Computed values

[r²SCAN+rVV10] atomic Cl adsorbed on bare hexagonal La2O3(0001), coverage of 0.83 nm⁻²: shortest bond from adsorbate Cl to surface La = 2.98 Å